DFT results

[DFT-LDA] Al2Ga4P4SbAs (Cmmm, no. 65) (remark: doubtful: it includes the strain energy of another functional's geometry): energy of formation = -0.06 eV/atom